Simulation summary

PbTi2SnO6 in P4/mmm, at 9 GPa by GGA-PBEsol → lattice constant a 3.852 Å, lattice constant c 7.703 Å, density 7.521 g/cm³, mean distance to the nearest neighbour 2.082 Å, shortest distance from Sn to its first shell of neighbours 2.709 Å, longest distance from Sn to its first shell of neighbours 2.724 Å